A free-standing 2D crystal of NiO$_{2}$ [P6$_{3}$mc] (2 layers) was studied in optPBE-vdW, where its electron affinity equals 7.3 eV. Within DFT-LDA, Nb substituting for Mo in ZrMoS2Te2 [P3m1] (1 in 4) is found to have a density of states within about 0.4 eV of the Fermi level of 0.442 states/eV per atom. Within DFT (PBEsol), a lithium substitutional on nickel in In$_{3}$Ni$_{2}$ [P$\bar{3}$m1] (1 in 12) is found to have a substitution energy of 0.0 eV. Co$_{5}$Ir$_{3}$Ni$_{2}$ [P3m1] was studied in MACE-MPA-0 (machine-learned potential), where its formation energy equals 0.1 eV/atom. Within r2SCAN+D3(BJ), AlLaZn [C2/m] is found to have a density of states within about 0.4 eV of the Fermi level of 0.489 states/eV per atom. Ag$_{2}$Cu$_{7}$ [R$\bar{3}$] was studied in SOGGA11, where its density of states within about 0.4 eV of the Fermi level equals 0.306 states/eV per atom. The (100) surface of Ti3Ta [Imm2] (4.2 Å film) was studied in rev-vdW-DF2 (remark: doubtful: it includes the strain energy of another functional's geometry), where its surface energy equals 2.2 J/m2. Within M06-SX, SSeY [P1] is found to have a volume of 25 Å³/atom. Within PBEsol+DMFT, CdCl$_{6}$CrTl [P312] is found to have a largest lasting moment of a d shell in the paramagnet of 3.064 μB and a largest instantaneous moment of a d shell of 3.222 μB. Within HSE06 hybrid DFT, AsHf$_{2}$ [P$\bar{6}$2m] is found to have a calculated band gap of 0.0 eV. Within r2SCAN+SOC, a neutral strontium vacancy defect in Mg$_{2}$NSr$_{6}$ [Fm$\bar{3}$m] (36-atom cell, from the pure elements) is found to have a formation energy of 1.1 eV. An indium substitutional on palladium (site 1 of 3) in CuPd$_{4}$Sn$_{3}$Sr$_{2}$ [P$\bar{4}$m2] (1 in 16) was studied in r2SCAN meta-GGA, where its substitution energy equals 0.8 eV.